Q: What does PBEsol on HSE06 geometries give for a pair made of a substitutional nitrogen impurity and a substitutional indium impurity in Ge (germanium) (at the measured lattice, charge -1, spin 1/2, about C3v symmetry, nucleus: Ge with 4 Ge at 2.45 to 2.47 Å, 6.36 Å from the atom with the most spin, mean of 6 alike) (remark: the cell is far too small for this state; sensitive to the k-mesh; the isotropic part lacks core polarization)?
A: The isotropic component of the germanium-73 hyperfine tensor is -16.3 MHz and the ⁷³Ge dipolar hyperfine constant T (A∥ = a_iso + 2T) is -0.33 MHz.